DFT results

r2SCAN meta-GGA run on AmFeC2 (space group Amm2, no. 38) finished: largest atomic moment = 6.07 μB, magnetisation = 1.08 T, size of the spin polarisation at Fermi level = 55 %, lead of parallel spins over the best other order = 40 meV per magnetic atom